Simulation summary

Compound; Symmetry; Theory; Result
orthorhombic Ag2MgZn6; #71; r²SCAN; "ħω_p 7.48 eV; root-mean-square Fermi velocity 11.2 ×10⁵ m/s; interconnect figure of merit ρλ 10.4 ×10⁻¹⁶ Ω m²; minimum unscreened plasma frequency 7.42 eV; ħω_p (max) 7.53 eV; resistivity × MFP along the best axis 9.61 ×10⁻¹⁶ Ω m²"
monoclinic B5Eu2Os3; #5; r²SCAN; "ħω_p 1.48 eV; root-mean-square Fermi velocity 1.43 ×10⁵ m/s; interconnect figure of merit ρλ 35.6 ×10⁻¹⁶ Ω m²; minimum unscreened plasma frequency 1.10 eV; ħω_p (max) 1.69 eV; resistivity × MFP along the best axis 29.0 ×10⁻¹⁶ Ω m²"
monoclinic PdS4Ti2; #12; r²SCAN; "ħω_p 2.01 eV; root-mean-square Fermi velocity 3.49 ×10⁵ m/s; interconnect figure of merit ρλ 45.0 ×10⁻¹⁶ Ω m²; minimum unscreened plasma frequency 1.64 eV; ħω_p (max) 2.36 eV; resistivity × MFP along the best axis 32.5 ×10⁻¹⁶ Ω m²"
monoclinic Au2Ca8Pd; #12; r²SCAN; "ħω_p 2.40 eV; root-mean-square Fermi velocity 3.49 ×10⁵ m/s; interconnect figure of merit ρλ 31.8 ×10⁻¹⁶ Ω m²; minimum unscreened plasma frequency 2.15 eV; ħω_p (max) 2.56 eV; resistivity × MFP along the best axis 29.2 ×10⁻¹⁶ Ω m²"
rhombohedral Co6MoNi3Ti2; #160; r²SCAN; "ħω_p 2.52 eV; root-mean-square Fermi velocity 2.30 ×10⁵ m/s; interconnect figure of merit ρλ 26.4 ×10⁻¹⁶ Ω m²; minimum unscreened plasma frequency 1.85 eV; ħω_p (max) 2.79 eV; resistivity × MFP along the best axis 22.6 ×10⁻¹⁶ Ω m²"
tetragonal CeGa6; #125; r²SCAN; "ħω_p 3.47 eV; root-mean-square Fermi velocity 7.46 ×10⁵ m/s; interconnect figure of merit ρλ 32.8 ×10⁻¹⁶ Ω m²; minimum unscreened plasma frequency 2.09 eV; ħω_p (max) 3.99 eV; resistivity × MFP along the best axis 25.9 ×10⁻¹⁶ Ω m²"
rhombohedral LaN2Sr2; #166; r²SCAN+rVV10; "ħω_p 2.15 eV; root-mean-square Fermi velocity 5.10 ×10⁵ m/s; interconnect figure of merit ρλ 54.1 ×10⁻¹⁶ Ω m²; minimum unscreened plasma frequency 0.34 eV; ħω_p (max) 2.62 eV; resistivity × MFP along the best axis 36.4 ×10⁻¹⁶ Ω m²"
monoclinic P4Sn; #14; r²SCAN; "ħω_p 1.38 eV; root-mean-square Fermi velocity 2.90 ×10⁵ m/s; interconnect figure of merit ρλ 87.4 ×10⁻¹⁶ Ω m²; minimum unscreened plasma frequency 1.01 eV; ħω_p (max) 1.67 eV; resistivity × MFP along the best axis 68.6 ×10⁻¹⁶ Ω m²"
Ni3InSn5; P6/mmm; r²SCAN; "ħω_p 5.40 eV; root-mean-square Fermi velocity 6.13 ×10⁵ m/s; interconnect figure of merit ρλ 11.2 ×10⁻¹⁶ Ω m²; minimum unscreened plasma frequency 4.92 eV; ħω_p (max) 6.24 eV; resistivity × MFP along the best axis 8.76 ×10⁻¹⁶ Ω m²"
orthorhombic Hf5Sn6Zr5; #38; r²SCAN; "ħω_p 2.62 eV; root-mean-square Fermi velocity 3.61 ×10⁵ m/s; interconnect figure of merit ρλ 27.0 ×10⁻¹⁶ Ω m²; minimum unscreened plasma frequency 2.18 eV; ħω_p (max) 3.28 eV; resistivity × MFP along the best axis 17.7 ×10⁻¹⁶ Ω m²"
hexagonal CaNb3S6; #182; r²SCAN; "ħω_p 2.11 eV; root-mean-square Fermi velocity 3.01 ×10⁵ m/s; interconnect figure of merit ρλ 34.6 ×10⁻¹⁶ Ω m²; minimum unscreened plasma frequency 0.89 eV; ħω_p (max) 2.50 eV; resistivity × MFP along the best axis 25.2 ×10⁻¹⁶ Ω m²"
tetragonal HfRhZr; #107; r²SCAN; "ħω_p 4.09 eV; root-mean-square Fermi velocity 4.18 ×10⁵ m/s; interconnect figure of merit ρλ 13.2 ×10⁻¹⁶ Ω m²; minimum unscreened plasma frequency 3.62 eV; ħω_p (max) 4.31 eV; resistivity × MFP along the best axis 12.0 ×10⁻¹⁶ Ω m²"
orthorhombic C3La3W; #63; r²SCAN; "ħω_p 2.29 eV; root-mean-square Fermi velocity 3.92 ×10⁵ m/s; interconnect figure of merit ρλ 38.7 ×10⁻¹⁶ Ω m²; minimum unscreened plasma frequency 1.30 eV; ħω_p (max) 3.51 eV; resistivity × MFP along the best axis 17.6 ×10⁻¹⁶ Ω m²"
rhombohedral InRh4Zn3; #166; r²SCAN; "ħω_p 5.90 eV; root-mean-square Fermi velocity 6.96 ×10⁵ m/s; interconnect figure of merit ρλ 10.5 ×10⁻¹⁶ Ω m²; minimum unscreened plasma frequency 5.60 eV; ħω_p (max) 6.04 eV; resistivity × MFP along the best axis 10.1 ×10⁻¹⁶ Ω m²"
orthorhombic HfSi2Ti; #26; r²SCAN; "ħω_p 2.57 eV; root-mean-square Fermi velocity 4.29 ×10⁵ m/s; interconnect figure of merit ρλ 32.8 ×10⁻¹⁶ Ω m²; minimum unscreened plasma frequency 2.49 eV; ħω_p (max) 2.63 eV; resistivity × MFP along the best axis 30.5 ×10⁻¹⁶ Ω m²"
orthorhombic Mo5V; #65; r²SCAN; "ħω_p 7.44 eV; root-mean-square Fermi velocity 8.21 ×10⁵ m/s; interconnect figure of merit ρλ 7.70 ×10⁻¹⁶ Ω m²; minimum unscreened plasma frequency 7.25 eV; ħω_p (max) 7.59 eV; resistivity × MFP along the best axis 7.24 ×10⁻¹⁶ Ω m²"
orthorhombic Ba2Pd3Zn; #25; r²SCAN; "ħω_p 3.74 eV; root-mean-square Fermi velocity 5.91 ×10⁵ m/s; interconnect figure of merit ρλ 21.4 ×10⁻¹⁶ Ω m²; minimum unscreened plasma frequency 2.62 eV; ħω_p (max) 4.22 eV; resistivity × MFP along the best axis 16.0 ×10⁻¹⁶ Ω m²"
Mg2Pd3Al5; Cmc21; r²SCAN; "ħω_p 4.40 eV; root-mean-square Fermi velocity 6.39 ×10⁵ m/s; interconnect figure of merit ρλ 17.3 ×10⁻¹⁶ Ω m²; minimum unscreened plasma frequency 3.15 eV; ħω_p (max) 5.42 eV; resistivity × MFP along the best axis 12.1 ×10⁻¹⁶ Ω m²"
tetragonal GeNbZr2; #123; r²SCAN; "ħω_p 3.84 eV; root-mean-square Fermi velocity 3.60 ×10⁵ m/s; interconnect figure of merit ρλ 13.0 ×10⁻¹⁶ Ω m²; minimum unscreened plasma frequency 3.24 eV; ħω_p (max) 4.10 eV; resistivity × MFP along the best axis 11.2 ×10⁻¹⁶ Ω m²"
orthorhombic PrZn2; #74; r²SCAN; "ħω_p 3.78 eV; root-mean-square Fermi velocity 3.77 ×10⁵ m/s; interconnect figure of merit ρλ 14.3 ×10⁻¹⁶ Ω m²; minimum unscreened plasma frequency 3.62 eV; ħω_p (max) 3.96 eV; resistivity × MFP along the best axis 13.8 ×10⁻¹⁶ Ω m²"
monoclinic Pt2RhSr8; #12; r²SCAN; "ħω_p 1.88 eV; root-mean-square Fermi velocity 3.49 ×10⁵ m/s; interconnect figure of merit ρλ 51.6 ×10⁻¹⁶ Ω m²; minimum unscreened plasma frequency 1.85 eV; ħω_p (max) 1.92 eV; resistivity × MFP along the best axis 50.0 ×10⁻¹⁶ Ω m²"
B2 TlYb; -; r²SCAN; "ħω_p 5.18 eV; root-mean-square Fermi velocity 6.45 ×10⁵ m/s; interconnect figure of merit ρλ 12.3 ×10⁻¹⁶ Ω m²"
tetragonal In2YZn2; #139; r²SCAN; "ħω_p 4.61 eV; root-mean-square Fermi velocity 9.05 ×10⁵ m/s; interconnect figure of merit ρλ 22.4 ×10⁻¹⁶ Ω m²; minimum unscreened plasma frequency 3.50 eV; ħω_p (max) 5.07 eV; resistivity × MFP along the best axis 19.4 ×10⁻¹⁶ Ω m²"
BaPt2Sn; Pmmn; r²SCAN; "ħω_p 3.47 eV; root-mean-square Fermi velocity 5.38 ×10⁵ m/s; interconnect figure of merit ρλ 25.7 ×10⁻¹⁶ Ω m²; minimum unscreened plasma frequency 1.28 eV; ħω_p (max) 4.37 eV; resistivity × MFP along the best axis 17.1 ×10⁻¹⁶ Ω m²"